Relaxed structures from a DFT study of an As vacancy near the interface of pseudomorphic Al0.25Ga0.75As on GaAs(001)

They can include metastable forms and reference structures, such as a clean host or a free molecule. Learned potentials proposed many of the starting structures, and made any amorphous part.

A periodic cell (Al12As95Ga84, charge -4, net moment 1 μB), relaxed in r2SCAN:
191
Lattice="11.3359 0 0 0 11.3359 0 0 0 34.0223" pbc="T T T"
As 1.421 1.41 0.731
As 7.088 1.419 0.719
As 4.25 4.265 0.719
As 9.941 4.255 0.719
As 1.417 7.092 0.729
As 7.086 7.084 0.72
As 4.261 9.921 0.719
As 9.929 9.935 0.719
Ga 8.514 0.012 2.163
Ga 0.016 2.841 2.173
Ga 5.666 2.841 2.151
Ga 2.83 5.669 2.172
Ga 8.516 5.671 2.152
Ga 0.009 8.53 2.17
Ga 5.669 8.5 2.163
Ga 2.838 11.315 2.171
As 7.09 4.255 3.542
As 4.258 1.406 3.551
As 9.934 1.416 3.573
As 1.422 4.256 3.584
As 4.249 7.092 3.573
As 9.925 7.103 3.552
As 1.423 9.92 3.608
As 7.091 9.924 3.561
Ga 2.85 2.806 5.011
Ga 8.506 2.844 4.988
Ga 5.672 5.662 4.988
Ga 11.326 5.698 5.013
Ga 8.511 8.513 5
Ga 5.667 11.33 5
Ga 0.038 0.053 5.059
Ga 2.806 8.448 5.061
As 7.11 1.395 6.394
As 4.27 4.243 6.37
As 9.906 4.259 6.371
As 7.067 7.109 6.395
As 4.23 9.933 6.411
As 9.947 9.906 6.412
As 1.366 1.542 6.487
As 1.474 6.956 6.493
Ga 8.556 0.022 7.845
Ga 2.815 0.073 7.809
Ga 5.655 2.813 7.783
Ga 8.517 5.685 7.784
Ga 0.024 8.43 7.812
Ga 5.618 8.481 7.845
Ga 0.237 3.365 8.061
Ga 2.609 5.134 8.064
As 10.004 1.525 9.129
As 4.167 6.979 9.13
As 4.119 1.577 9.247
As 7.083 4.251 9.195
As 10.048 6.926 9.248
As 1.417 9.92 9.203
As 7.085 9.919 9.204
Ga 2.543 3.494 10.391
Ga 0.271 5.047 10.42
Ga 5.589 0.047 10.578
Ga 0.014 0.082 10.581
Ga 8.51 2.797 10.587
Ga 5.655 5.702 10.589
Ga 2.817 8.421 10.579
Ga 8.575 8.455 10.581
As 1.475 1.556 11.907
As 1.354 6.955 11.917
As 7.063 1.4 12.008
As 9.888 4.216 12.036
As 4.27 4.282 12.031
As 7.099 7.1 12.009
As 4.211 9.906 11.989
As 9.952 9.931 11.989
Ga 2.794 0.05 13.342
Ga 0.026 8.452 13.349
Ga 5.659 2.833 13.409
Ga 11.319 2.787 13.396
Ga 2.842 5.707 13.398
Ga 8.495 5.663 13.413
Ga 5.658 8.517 13.399
Ga 8.5 11.316 13.398
As 4.233 1.409 14.829
As 1.41 4.246 14.817
As 9.922 7.085 14.831
As 1.411 9.918 14.796
As 7.078 9.915 14.843
As 9.907 1.393 14.852
As 7.077 4.246 14.852
As 4.249 7.102 14.853
Ga 5.655 0.002 16.239
Ga 2.817 2.835 16.232
Ga 0.004 5.657 16.23
Ga 5.655 5.665 16.249
Ga 2.827 8.524 16.235
Ga 8.501 8.491 16.243
Ga 11.329 11.307 16.234
Ga 8.5 2.828 16.25
As 1.405 1.404 17.669
As 7.074 1.412 17.68
As 4.236 4.246 17.678
As 9.921 4.248 17.677
As 1.411 7.086 17.668
As 7.078 7.077 17.681
As 4.245 9.923 17.683
As 9.912 9.908 17.683
Ga 2.825 0.002 19.088
Ga 5.657 2.832 19.087
Ga 11.333 2.826 19.085
Ga 2.823 5.667 19.084
Ga 8.499 5.66 19.087
Ga 5.662 8.499 19.087
Ga 11.331 8.491 19.088
Ga 8.494 11.33 19.087
As 4.242 1.415 20.526
As 9.912 1.411 20.522
As 1.41 4.246 20.524
As 7.078 4.245 20.522
As 4.243 7.08 20.521
As 9.913 7.076 20.526
As 1.41 9.913 20.522
As 7.078 9.913 20.525
Ga 2.829 2.834 21.942
Ga 8.497 2.83 21.939
Al 5.662 5.665 21.932
Al 11.33 5.661 21.936
Ga 2.829 8.499 21.939
Ga 8.498 8.498 21.94
Al 5.661 11.333 21.934
Al 11.33 11.331 21.933
As 1.408 1.41 23.364
As 7.076 1.409 23.364
As 9.916 4.248 23.366
As 4.25 4.252 23.365
As 1.409 7.077 23.364
As 7.076 7.077 23.364
As 4.248 9.918 23.365
As 9.917 9.918 23.364
Ga 2.833 0.001 24.784
Ga 8.502 0.001 24.785
Ga 0 2.833 24.785
Ga 5.668 2.835 24.784
Ga 2.834 5.67 24.785
Ga 8.501 5.668 24.784
Ga 0 8.502 24.784
Ga 5.668 8.502 24.784
As 4.25 1.417 26.214
As 9.917 1.417 26.216
As 1.417 4.25 26.215
As 7.085 4.25 26.215
As 4.25 7.086 26.216
As 9.918 7.085 26.214
As 1.417 9.918 26.215
As 7.085 9.918 26.215
Al 0.002 0.002 27.631
Al 5.67 0.003 27.63
Ga 2.838 2.837 27.638
Ga 8.505 2.838 27.639
Al 0.002 5.671 27.63
Al 5.67 5.67 27.63
Ga 2.837 8.506 27.639
Ga 8.506 8.505 27.639
As 1.416 1.416 29.053
As 7.083 1.415 29.053
As 4.259 4.256 29.054
As 9.924 4.259 29.054
As 1.415 7.083 29.054
As 7.084 7.083 29.053
As 4.257 9.926 29.055
As 9.926 9.925 29.055
Ga 2.841 0.007 30.484
Ga 8.509 0.007 30.482
Ga 0.007 2.843 30.481
Ga 5.676 2.84 30.485
Ga 2.841 5.672 30.481
Ga 8.508 5.676 30.485
Ga 0.008 8.508 30.484
Ga 5.675 8.508 30.482
As 4.256 1.424 31.906
As 9.926 1.425 31.9
As 1.424 4.255 31.903
As 7.093 4.256 31.905
As 4.256 7.09 31.9
As 9.925 7.092 31.906
As 1.425 9.924 31.905
As 7.093 9.924 31.903
Al 0.008 0.01 33.327
Al 5.675 0.004 33.328
Ga 2.836 2.836 33.344
Ga 8.513 2.841 33.34
Al 0.011 5.676 33.33
Al 5.671 5.673 33.327
Ga 2.84 8.502 33.34
Ga 8.509 8.509 33.342

A periodic cell (Al12As95Ga84, charge -4, net moment 1 μB), relaxed in r2SCAN:
191
Lattice="11.3359 0 0 0 11.3359 0 0 0 34.0223" pbc="T T T"
As 7.056 1.448 0.718
As 1.388 1.457 0.712
As 4.224 4.292 0.714
As 9.903 4.291 0.719
As 1.39 7.113 0.717
As 7.059 7.117 0.715
As 4.233 9.961 0.72
As 9.899 9.957 0.717
Ga 2.81 0.05 2.147
Ga 5.633 2.871 2.147
Ga 8.481 0.039 2.153
Ga 11.315 2.876 2.16
Ga 2.806 5.704 2.16
Ga 8.48 5.707 2.153
Ga 5.644 8.537 2.153
Ga 11.312 8.538 2.153
As 7.04 4.295 3.542
As 1.386 9.978 3.543
As 4.219 1.463 3.57
As 9.889 1.461 3.56
As 1.395 4.286 3.574
As 4.221 7.128 3.56
As 9.899 7.119 3.562
As 7.058 9.96 3.558
Ga 5.637 0.04 4.997
Ga 11.315 0.053 5.001
Ga 2.806 2.873 5.034
Ga 8.453 2.884 4.977
Ga 5.626 5.699 5
Ga 11.312 5.702 5.016
Ga 8.475 8.54 4.993
Ga 2.795 8.562 4.977
As 1.355 1.477 6.436
As 7.045 1.463 6.401
As 4.201 4.321 6.436
As 9.843 4.29 6.375
As 7.048 7.123 6.386
As 1.387 7.169 6.375
As 4.214 9.968 6.402
As 9.889 9.965 6.387
Ga 2.79 0.043 7.847
Ga 8.465 0.025 7.823
Ga 5.631 2.884 7.847
Ga 8.52 5.775 7.847
Ga 5.649 8.544 7.823
Ga 11.235 8.49 7.847
Ga 11.246 2.937 7.885
Ga 2.738 5.763 7.883
As 9.873 1.414 9.225
Ga 1.458 4.215 9.197
As 7.111 4.266 9.223
As 4.258 7.135 9.225
As 1.406 9.897 9.222
As 7.092 9.916 9.226
As 4.205 1.467 9.269
As 10.083 6.926 9.298
Ga 8.59 8.414 10.54
Ga 0 0.002 10.62
Ga 5.662 0.006 10.632
Ga 5.666 5.668 10.62
Ga 2.757 2.911 10.739
Ga 8.564 2.891 10.709
Ga 2.776 8.439 10.709
As 10.128 4.365 11.86
As 1.3 6.87 11.855
As 7.101 1.41 12.04
As 7.131 7.06 12.023
As 4.255 9.9 12.04
As 9.942 9.871 12.023
As 1.414 1.374 12.101
As 4.293 4.252 12.101
Ga 8.607 5.569 13.339
Ga 0.092 8.388 13.337
Ga 11.267 2.859 13.388
Ga 2.802 5.729 13.387
Ga 5.695 8.471 13.422
Ga 8.526 11.302 13.422
Ga 5.707 2.825 13.471
Ga 2.836 11.289 13.47
As 1.426 4.233 14.831
As 9.938 7.056 14.819
As 4.258 1.401 14.872
As 9.93 1.391 14.862
As 7.143 4.244 14.86
As 4.268 7.064 14.861
As 1.415 9.851 14.858
As 7.099 9.896 14.858
Ga 0.012 5.645 16.232
Ga 5.694 5.646 16.247
Ga 8.529 8.464 16.238
Ga 0.01 11.298 16.247
Ga 2.827 2.83 16.252
Ga 8.52 2.806 16.269
Ga 2.851 8.473 16.268
Ga 5.678 11.316 16.263
As 1.419 1.393 17.685
As 7.09 1.397 17.7
As 4.262 4.237 17.685
As 9.936 4.236 17.692
As 1.421 7.056 17.693
As 7.098 7.066 17.69
As 4.259 9.902 17.699
As 9.925 9.893 17.689
Ga 0.008 2.815 19.097
Ga 5.668 2.819 19.098
Ga 2.841 5.647 19.096
Ga 8.512 5.648 19.096
Ga 0.007 8.479 19.096
Ga 5.678 8.483 19.097
Ga 2.837 11.323 19.098
Ga 8.508 11.313 19.098
As 4.248 1.405 20.536
As 9.918 1.402 20.532
As 1.419 4.235 20.535
As 7.084 4.238 20.532
As 4.251 7.071 20.532
As 9.92 7.069 20.536
As 1.415 9.905 20.532
As 7.086 9.904 20.537
Ga 8.501 2.823 21.945
Al 0.001 5.655 21.942
Al 5.667 5.657 21.941
Ga 2.834 8.492 21.944
Ga 8.503 8.49 21.948
Al 5.666 11.325 21.941
Al 11.335 11.324 21.941
Ga 2.833 2.824 21.951
As 1.406 1.408 23.373
As 7.075 1.409 23.371
As 4.248 4.25 23.373
As 9.915 4.248 23.371
As 1.408 7.077 23.371
As 7.075 7.076 23.372
As 4.247 9.917 23.371
As 9.916 9.917 23.372
Ga 2.83 0.001 24.788
Ga 8.498 0.001 24.788
Ga 5.664 2.835 24.789
Ga 11.331 2.834 24.789
Ga 2.83 5.67 24.789
Ga 8.498 5.668 24.788
Ga 5.664 8.503 24.788
Ga 11.333 8.502 24.788
As 4.24 1.423 26.219
As 9.908 1.423 26.219
As 1.407 4.256 26.218
As 7.075 4.256 26.218
As 4.241 7.091 26.219
As 9.909 7.091 26.218
As 1.407 9.924 26.218
As 7.075 9.924 26.219
Al 5.659 0.01 27.631
Al 11.327 0.01 27.631
Ga 2.827 2.846 27.639
Ga 8.493 2.845 27.638
Al 5.66 5.678 27.631
Al 11.327 5.678 27.631
Ga 2.827 8.514 27.638
Ga 8.495 8.514 27.638
As 1.399 1.429 29.053
As 7.067 1.43 29.054
As 4.241 4.271 29.055
As 9.907 4.271 29.054
As 1.399 7.099 29.053
As 7.067 7.097 29.053
As 4.24 9.939 29.055
As 9.909 9.939 29.055
Ga 2.823 0.024 30.481
Ga 8.491 0.024 30.479
Ga 5.658 2.857 30.48
Ga 11.324 2.856 30.478
Ga 2.823 5.694 30.477
Ga 8.491 5.692 30.48
Ga 5.657 8.524 30.479
Ga 11.326 8.525 30.48
As 4.233 1.447 31.903
As 9.901 1.446 31.903
As 1.399 4.281 31.895
As 7.07 4.278 31.904
As 4.234 7.115 31.903
As 9.902 7.114 31.901
As 1.402 9.946 31.904
As 7.069 9.947 31.9
Al 5.651 0.03 33.321
Al 11.318 0.031 33.324
Ga 2.812 2.87 33.327
Ga 8.486 2.866 33.337
Al 5.649 5.698 33.323
Al 11.319 5.698 33.321
Ga 2.817 8.533 33.337
Ga 8.485 8.534 33.332

A periodic cell (Al12As95Ga84, charge -3), relaxed in r2SCAN:
191
Lattice="11.3359 0 0 0 11.3359 0 0 0 34.0223" pbc="T T T"
As 1.415 1.407 0.725
As 7.081 1.416 0.716
As 4.243 4.261 0.713
As 9.934 4.251 0.713
As 1.41 7.09 0.726
As 7.08 7.08 0.715
As 4.255 9.917 0.713
As 9.922 9.932 0.713
Ga 8.507 0.008 2.163
Ga 0.009 2.838 2.171
Ga 5.659 2.838 2.151
Ga 2.824 5.666 2.172
Ga 8.51 5.666 2.151
Ga 0.001 8.529 2.171
Ga 5.662 8.497 2.162
Ga 2.831 11.313 2.17
As 4.251 1.403 3.548
As 7.083 4.253 3.538
As 9.918 7.1 3.548
As 9.928 1.414 3.569
As 1.416 4.253 3.58
As 4.242 7.09 3.57
As 1.415 9.922 3.605
As 7.083 9.921 3.557
Ga 2.846 2.806 5.01
Ga 8.5 2.843 4.986
Ga 5.667 5.662 4.988
Ga 11.323 5.699 5.011
Ga 8.506 8.511 4.999
Ga 5.663 11.329 5.001
Ga 0.032 0.056 5.061
Ga 2.8 8.451 5.058
As 7.106 1.395 6.392
As 4.266 4.244 6.368
As 9.9 4.261 6.366
As 7.062 7.11 6.392
As 4.224 9.935 6.41
As 9.943 9.906 6.409
As 1.362 1.548 6.49
As 1.472 6.959 6.487
Ga 8.554 0.022 7.845
Ga 2.81 0.074 7.811
Ga 5.654 2.817 7.783
Ga 8.515 5.689 7.782
Ga 0.022 8.43 7.809
Ga 5.614 8.481 7.845
Ga 0.224 3.371 8.06
Ga 2.6 5.136 8.06
As 10.003 1.525 9.13
As 4.165 6.977 9.129
As 4.122 1.576 9.248
As 7.085 4.252 9.195
As 10.049 6.926 9.246
As 1.417 9.919 9.203
As 7.085 9.919 9.203
Ga 2.561 3.466 10.411
Ga 0.278 5.02 10.395
Ga 5.593 0.045 10.58
Ga 0.016 0.082 10.579
Ga 8.511 2.798 10.589
Ga 5.658 5.704 10.587
Ga 2.817 8.419 10.58
Ga 8.578 8.456 10.579
As 1.478 1.55 11.916
As 1.355 6.945 11.911
As 7.066 1.4 12.01
As 9.895 4.217 12.035
As 4.279 4.285 12.039
As 7.104 7.101 12.009
As 4.215 9.905 11.991
As 9.956 9.931 11.99
Ga 2.802 0.048 13.346
Ga 0.034 8.449 13.343
Ga 5.668 2.835 13.413
Ga 11.323 2.791 13.399
Ga 2.846 5.711 13.397
Ga 8.504 5.666 13.41
Ga 5.664 8.518 13.399
Ga 8.506 11.318 13.399
As 4.24 1.413 14.834
As 1.418 4.25 14.821
As 9.929 7.089 14.833
As 1.417 9.917 14.799
As 7.085 9.918 14.846
As 9.913 1.397 14.856
As 7.087 4.25 14.856
As 4.255 7.105 14.856
Ga 5.662 0.006 16.24
Ga 2.824 2.839 16.234
Ga 0.01 5.662 16.23
Ga 5.663 5.669 16.248
Ga 2.834 8.527 16.237
Ga 8.508 8.495 16.243
Ga 0 11.309 16.233
Ga 8.507 2.832 16.252
As 1.412 1.407 17.672
As 7.081 1.417 17.684
As 4.245 4.252 17.681
As 9.929 4.254 17.681
As 1.418 7.09 17.672
As 7.085 7.081 17.684
As 4.253 9.928 17.687
As 9.92 9.913 17.686
Ga 2.832 0.006 19.09
Ga 0.005 2.83 19.086
Ga 5.664 2.836 19.088
Ga 2.829 5.671 19.085
Ga 8.506 5.666 19.088
Ga 0.001 8.495 19.09
Ga 5.669 8.503 19.088
Ga 8.501 11.335 19.088
As 4.248 1.421 20.53
As 9.918 1.417 20.525
As 1.418 4.25 20.528
As 7.086 4.25 20.526
As 4.249 7.086 20.525
As 9.919 7.083 20.53
As 1.418 9.918 20.526
As 7.086 9.918 20.529
Al 0 0 21.934
Al 5.667 0.001 21.935
Ga 2.833 2.837 21.945
Ga 8.502 2.833 21.941
Al 0 5.665 21.937
Al 5.668 5.669 21.933
Ga 2.834 8.503 21.941
Ga 8.502 8.501 21.943
As 1.412 1.414 23.367
As 7.081 1.414 23.367
As 4.255 4.257 23.368
As 9.922 4.254 23.368
As 1.414 7.081 23.367
As 7.081 7.081 23.367
As 4.254 9.923 23.367
As 9.923 9.923 23.367
Ga 2.833 0 24.787
Ga 8.502 0 24.787
Ga -0.001 2.833 24.788
Ga 5.668 2.835 24.787
Ga 2.834 5.669 24.788
Ga 8.501 5.668 24.787
Ga 0 8.502 24.787
Ga 5.667 8.502 24.787
As 4.249 1.419 26.212
As 9.917 1.418 26.214
As 1.418 4.25 26.213
As 7.086 4.25 26.213
As 4.25 7.087 26.214
As 9.917 7.087 26.212
As 1.418 9.918 26.213
As 7.086 9.918 26.213
Al 0 0.001 27.63
Al 5.667 0.001 27.629
Ga 2.834 2.834 27.642
Ga 8.501 2.835 27.643
Al 0 5.669 27.629
Al 5.668 5.669 27.63
Ga 2.833 8.503 27.643
Ga 8.502 8.502 27.642
As 1.412 1.414 29.053
As 7.08 1.413 29.052
As 4.256 4.255 29.051
As 9.922 4.258 29.051
As 1.412 7.081 29.053
As 7.081 7.081 29.052
As 4.255 9.925 29.052
As 9.923 9.923 29.052
Ga 2.833 0.001 30.486
Ga 8.502 0 30.484
Ga -0.001 2.838 30.483
Ga 5.667 2.834 30.487
Ga 2.834 5.666 30.483
Ga 8.502 5.669 30.486
Ga -0.001 8.503 30.486
Ga 5.667 8.503 30.484
As 4.248 1.419 31.9
As 9.918 1.421 31.894
As 1.417 4.251 31.897
As 7.086 4.25 31.899
As 4.248 7.085 31.894
As 9.918 7.087 31.9
As 1.418 9.918 31.899
As 7.085 9.918 31.897
Al 0.001 0.007 33.325
Al 5.668 0 33.327
Ga 2.828 2.832 33.344
Ga 8.505 2.835 33.341
Al 0.005 5.673 33.329
Al 5.664 5.668 33.325
Ga 2.833 8.497 33.341
Ga 8.501 8.504 33.342

A periodic cell (Al12As95Ga84, charge -3), relaxed in r2SCAN:
191
Lattice="11.3359 0 0 0 11.3359 0 0 0 34.0223" pbc="T T T"
As 1.441 1.389 0.713
As 7.107 1.384 0.71
As 4.278 4.226 0.712
As 9.959 4.225 0.708
As 1.442 7.044 0.708
As 7.111 7.054 0.713
As 4.283 9.896 0.71
As 9.949 9.892 0.713
Ga 8.543 5.638 2.147
Ga 0.029 8.46 2.147
Ga 0.033 2.807 2.16
Ga 5.695 2.804 2.153
Ga 2.86 5.634 2.16
Ga 5.694 8.472 2.153
Ga 2.863 11.308 2.153
Ga 8.531 11.309 2.153
As 7.133 4.216 3.537
As 1.451 9.87 3.537
As 4.277 1.39 3.557
As 9.954 1.38 3.555
As 1.442 4.225 3.57
As 4.287 7.048 3.555
As 9.956 7.046 3.565
As 7.116 9.887 3.554
Ga 2.861 2.805 5.015
Ga 8.546 2.809 4.998
Ga 0.031 5.636 5.033
Ga 5.72 5.625 4.976
Ga 2.858 8.456 4.998
Ga 8.535 8.468 4.996
Ga 0.042 11.282 4.976
Ga 5.698 11.304 4.993
As 1.45 1.337 6.371
As 7.125 1.384 6.383
As 4.329 4.217 6.371
As 9.97 4.186 6.43
As 1.48 7.032 6.431
As 7.127 7.045 6.398
As 4.283 9.877 6.383
As 9.958 9.876 6.398
Ga 2.936 0.014 7.845
Ga 5.652 2.731 7.846
Ga 8.54 5.622 7.846
Ga 0.045 8.463 7.846
Ga 5.706 8.481 7.823
Ga 8.523 11.298 7.823
Ga 0.096 2.743 7.88
Ga 2.925 5.571 7.88
As 9.914 1.369 9.223
As 7.06 4.238 9.222
Ga 1.373 4.294 9.19
As 4.298 7.09 9.223
As 1.429 9.943 9.221
As 7.079 9.925 9.226
As 4.089 1.578 9.296
As 9.965 7.038 9.267
Ga 5.579 0.089 10.541
Ga 8.504 2.834 10.619
Ga 2.833 8.499 10.62
Ga 8.507 8.496 10.632
Ga 0.058 0.063 10.708
Ga 0.075 5.592 10.74
Ga 5.604 5.609 10.708
As 1.533 1.626 11.862
As 4.04 4.135 11.862
As 7.038 1.44 12.024
As 7.067 7.089 12.04
As 9.914 9.937 12.04
As 4.228 9.965 12.024
As 9.877 4.248 12.102
As 1.419 7.127 12.102
Ga 2.74 0.107 13.34
Ga 5.56 2.928 13.34
Ga 8.472 0.027 13.423
Ga 0.029 2.769 13.389
Ga 2.899 5.64 13.389
Ga 5.641 8.531 13.423
Ga 8.459 5.673 13.47
Ga 11.331 8.545 13.47
As 4.227 1.441 14.823
As 1.405 4.264 14.834
As 9.897 1.434 14.865
As 7.024 4.253 14.863
As 4.234 7.107 14.865
As 9.906 7.098 14.874
As 7.068 9.936 14.861
As 1.415 9.981 14.863
Ga 5.637 0.032 16.237
Ga 2.817 2.851 16.236
Ga 0.001 5.667 16.25
Ga 11.314 0.024 16.266
Ga 8.47 2.85 16.251
Ga 5.645 5.69 16.266
Ga 2.818 8.533 16.252
Ga 8.487 8.517 16.267
As 1.404 1.437 17.696
As 7.063 1.427 17.694
As 4.231 4.264 17.696
As 9.905 4.263 17.689
As 1.405 7.099 17.69
As 7.071 7.096 17.703
As 4.242 9.942 17.694
As 9.908 9.933 17.703
Ga 2.82 0.017 19.097
Ga 8.485 0.013 19.099
Ga 5.652 2.848 19.097
Ga 11.323 2.849 19.098
Ga 2.82 5.681 19.098
Ga 8.495 5.678 19.099
Ga 5.655 8.519 19.099
Ga 11.326 8.509 19.099
As 4.241 1.427 20.54
As 9.91 1.425 20.537
As 1.408 4.26 20.541
As 7.079 4.256 20.537
As 4.243 7.094 20.537
As 9.913 7.091 20.541
As 1.412 9.925 20.537
As 7.078 9.926 20.542
Al 5.661 0.007 21.944
Al 11.33 0.005 21.941
Ga 2.827 2.841 21.949
Ga 8.496 2.839 21.948
Al 5.663 5.674 21.941
Al 11.331 5.673 21.946
Ga 2.829 8.508 21.948
Ga 8.497 8.507 21.95
As 1.412 1.414 23.375
As 7.081 1.414 23.376
As 4.255 4.256 23.375
As 9.922 4.254 23.377
As 1.414 7.082 23.377
As 7.081 7.081 23.376
As 4.254 9.923 23.376
As 9.923 9.923 23.375
Ga 0.001 2.832 24.792
Ga 5.669 2.833 24.791
Ga 2.836 5.667 24.792
Ga 8.503 5.666 24.791
Ga 0.002 8.501 24.792
Ga 5.669 8.501 24.791
Ga 2.834 11.335 24.791
Ga 8.503 11.334 24.791
As 4.256 1.411 26.217
As 9.924 1.411 26.218
As 1.425 4.243 26.218
As 7.093 4.243 26.218
As 4.257 7.08 26.218
As 9.925 7.079 26.218
As 1.425 9.911 26.218
As 7.093 9.911 26.218
Ga 2.842 2.825 27.643
Ga 8.51 2.826 27.642
Al 0.008 5.66 27.632
Al 5.677 5.66 27.631
Ga 2.842 8.494 27.642
Ga 8.51 8.493 27.643
Al 0.008 11.327 27.631
Al 5.676 11.328 27.631
As 1.426 1.397 29.053
As 7.094 1.399 29.054
As 4.27 4.241 29.053
As 9.936 4.241 29.054
As 1.427 7.068 29.054
As 7.095 7.066 29.054
As 4.268 9.909 29.054
As 9.937 9.909 29.054
Ga 0.015 2.816 30.481
Ga 5.684 2.819 30.483
Ga 2.851 5.653 30.48
Ga 8.517 5.652 30.483
Ga 0.015 8.486 30.483
Ga 5.683 8.486 30.482
Ga 2.849 11.32 30.483
Ga 8.517 11.32 30.482
As 4.27 1.397 31.896
As 9.938 1.397 31.897
As 1.441 4.226 31.89
As 7.106 4.229 31.899
As 4.271 7.065 31.897
As 9.939 7.065 31.896
As 1.438 9.897 31.899
As 7.106 9.897 31.894
Ga 2.855 2.812 33.333
Ga 8.525 2.811 33.337
Al 0.026 5.641 33.314
Al 5.689 5.646 33.325
Ga 2.856 8.478 33.337
Ga 8.523 8.48 33.334
Al 0.022 11.314 33.325
Al 5.69 11.313 33.319

A periodic cell (Al12As95Ga84, charge -2, net moment 1 μB), relaxed in r2SCAN:
191
Lattice="11.3359 0 0 0 11.3359 0 0 0 34.0223" pbc="T T T"
As 1.418 1.399 0.739
As 7.079 1.417 0.728
As 4.245 4.258 0.723
As 9.932 4.251 0.723
As 1.407 7.095 0.738
As 7.084 7.077 0.728
As 4.252 9.918 0.727
As 9.925 9.927 0.727
Ga 8.508 0.007 2.162
Ga 0.012 2.837 2.168
Ga 5.654 2.836 2.161
Ga 2.821 5.664 2.168
Ga 8.516 5.665 2.161
Ga 0.003 8.53 2.188
Ga 5.661 8.494 2.162
Ga 2.83 11.307 2.188
As 4.237 1.413 3.572
As 9.935 1.414 3.572
As 1.416 4.251 3.586
As 7.084 4.251 3.553
As 4.236 7.086 3.572
As 9.934 7.087 3.572
As 1.416 9.918 3.644
As 7.084 9.919 3.557
Ga 2.827 2.82 5.033
Ga 8.508 2.835 4.982
Ga 0.007 5.681 5.035
Ga 5.661 5.667 4.983
Ga 8.512 8.512 4.987
Ga 5.657 11.325 4.987
Ga 0.031 0.076 5.08
Ga 2.803 8.424 5.08
As 7.116 1.382 6.375
As 4.28 4.236 6.387
As 9.889 4.265 6.388
As 7.054 7.119 6.375
As 4.217 9.937 6.404
As 9.953 9.9 6.404
As 1.349 1.582 6.544
As 1.484 6.918 6.546
Ga 2.804 0.063 7.808
Ga 5.692 2.803 7.769
Ga 8.477 5.698 7.769
Ga 0.029 8.438 7.809
Ga 5.631 8.507 7.817
Ga 8.539 11.331 7.817
Ga 0.05 3.276 8.144
Ga 2.786 5.225 8.145
As 4.195 1.513 9.212
As 9.938 1.466 9.177
As 7.084 4.251 9.198
As 4.232 7.036 9.177
As 9.973 6.99 9.213
As 1.417 9.919 9.206
As 7.084 9.919 9.203
Ga 2.751 3.371 10.264
Ga 0.083 5.136 10.269
Ga 5.613 0.019 10.596
Ga 0.027 0.073 10.596
Ga 8.477 2.794 10.614
Ga 5.692 5.709 10.615
Ga 2.806 8.431 10.596
Ga 8.555 8.485 10.597
As 1.495 1.597 11.855
As 1.338 6.908 11.857
As 7.056 1.388 12.027
As 9.89 4.219 12.016
As 4.278 4.284 12.015
As 7.113 7.115 12.028
As 4.211 9.906 11.996
As 9.958 9.934 11.996
Ga 2.802 0.079 13.324
Ga 0.031 8.426 13.325
Ga 0.009 2.811 13.372
Ga 5.657 2.833 13.416
Ga 2.824 5.692 13.373
Ga 8.512 5.671 13.416
Ga 5.656 8.52 13.415
Ga 8.513 11.319 13.414
As 4.233 1.418 14.831
As 9.93 1.412 14.832
As 1.417 4.251 14.817
As 7.085 4.251 14.842
As 4.238 7.093 14.833
As 9.935 7.087 14.831
As 1.417 9.92 14.761
As 7.085 9.919 14.846
Ga 5.66 0.008 16.241
Ga 2.821 2.84 16.239
Ga 8.512 2.834 16.242
Ga 0.012 5.663 16.235
Ga 5.657 5.669 16.238
Ga 2.83 8.532 16.219
Ga 8.508 8.496 16.245
Ga 0.002 11.308 16.215
As 1.409 1.402 17.661
As 7.084 1.42 17.671
As 4.245 4.253 17.674
As 9.927 4.254 17.674
As 1.42 7.098 17.661
As 7.081 7.08 17.672
As 4.25 9.926 17.674
As 9.923 9.917 17.674
Ga 2.831 0.004 19.085
Ga 8.501 0.001 19.082
Ga 0.002 2.827 19.081
Ga 5.666 2.838 19.085
Ga 2.83 5.677 19.081
Ga 8.503 5.666 19.084
Ga 0.002 8.499 19.085
Ga 5.667 8.503 19.083
As 4.249 1.421 20.52
As 9.917 1.418 20.519
As 1.417 4.25 20.516
As 7.086 4.25 20.521
As 4.25 7.088 20.52
As 9.918 7.085 20.52
As 1.418 9.918 20.52
As 7.086 9.919 20.519
Al -0.001 0 21.931
Al 5.667 0.001 21.93
Ga 2.834 2.838 21.939
Ga 8.502 2.834 21.941
Al -0.001 5.666 21.93
Al 5.668 5.67 21.931
Ga 2.834 8.503 21.941
Ga 8.502 8.502 21.94
As 1.413 1.415 23.363
As 7.08 1.413 23.364
As 4.255 4.257 23.364
As 9.922 4.255 23.364
As 1.412 7.08 23.362
As 7.081 7.082 23.364
As 4.255 9.924 23.364
As 9.922 9.923 23.364
Ga 2.833 0.001 24.786
Ga 8.502 0 24.787
Ga 0 2.834 24.787
Ga 5.667 2.835 24.786
Ga 2.833 5.669 24.787
Ga 8.502 5.668 24.786
Ga 0 8.502 24.786
Ga 5.668 8.503 24.786
As 4.249 1.419 26.213
As 9.918 1.419 26.213
As 1.418 4.25 26.213
As 7.086 4.25 26.213
As 4.249 7.087 26.213
As 9.918 7.087 26.213
As 1.418 9.918 26.213
As 7.086 9.918 26.213
Al 0 0.001 27.631
Al 5.668 0.001 27.631
Ga 2.833 2.834 27.643
Ga 8.502 2.834 27.643
Al 0 5.669 27.631
Al 5.668 5.668 27.631
Ga 2.833 8.502 27.644
Ga 8.502 8.502 27.643
As 1.412 1.414 29.058
As 7.081 1.412 29.057
As 4.256 4.255 29.056
As 9.923 4.257 29.056
As 1.413 7.08 29.058
As 7.08 7.081 29.057
As 4.255 9.924 29.056
As 9.923 9.924 29.056
Ga 2.834 0 30.488
Ga 8.502 0 30.488
Ga -0.001 2.837 30.489
Ga 5.668 2.833 30.488
Ga 2.834 5.665 30.489
Ga 8.502 5.669 30.488
Ga 0 8.502 30.488
Ga 5.667 8.502 30.488
As 4.25 1.417 31.906
As 9.918 1.419 31.905
As 1.418 4.25 31.91
As 7.086 4.25 31.905
As 4.25 7.085 31.905
As 9.918 7.087 31.906
As 1.418 9.918 31.905
As 7.086 9.918 31.908
Al 0.002 0.003 33.331
Al 5.667 0 33.334
Ga 2.83 2.826 33.348
Ga 8.502 2.835 33.344
Al 0.003 5.675 33.335
Al 5.667 5.666 33.331
Ga 2.832 8.499 33.344
Ga 8.503 8.502 33.347
